Computed values

RPBE//rev-vdW-DF2 predicts that *C2H6 → *C2H5 + *H over Ru(10-15) has an E_TS relative to the gas-phase reactant of 0.80 eV.